Computed values

Calculations on the reaction GaH(g) + NH2* → NH(GaH2)* (insertion in a surface bond) at a surface In atom on H-terminated InN(0001) apart from the reaction site (H on 3 of every 4 surface atoms, including a neighbouring In, 1.30 nm² slab cell) with r2SCAN+rVV10 (remark: the surface rearranged as it relaxed) yield a net Bader charge of the reacting N atom at the saddle point of -1.34 e, a net Bader charge of the reacting H atom at the saddle point of -0.12 e and a net Bader charge of the reacting Ga atom at the saddle point of 1.25 e.